{"formula": "PdSb2Sr2", "sg": "C2/m", "xc": "r2SCAN+rVV10", "mean interband ε2 from 800 to 2500 nm": 8.6}
{"formula": "C13H9Cl2NO3S", "sg": "P-1", "xc": "r2SCAN+rVV10 shifted to the HSE06 gap", "onset of direct absorption at 1 per μm [eV]": 4.60, "computed onset above band gap [eV]": 0.07, "onset of direct absorption at 10 per μm [eV]": 4.98, "direct absorption at 589 nm [per μm]": 0.00, "efficiency of an ideal solar cell 0.5 μm thick by direct absorption [%]": 0.0}